{"formula": "Ba3EuO9Ru2", "sg": "P63/mmc", "xc": "r2SCAN", "field gradient Vzz (Ru) [×10²¹ V/m²]": -9.39, "field gradient's asymmetry (Ru)": 0.00, "quadrupole coupling size (Ru) [MHz]": 104, "highest NQR line (Ru) [MHz]": 31.3}